Crystal  Theory  Remark  E_segr vs the solute in its ground-state site in bulk Al (<0 = bound) [eV]
Ti diffusion along the Σ3 (112)[1-10] symmetric tilt grain boundary in fcc Al  PBEsol  the same calculation in r2SCAN missed its lab check  -0.09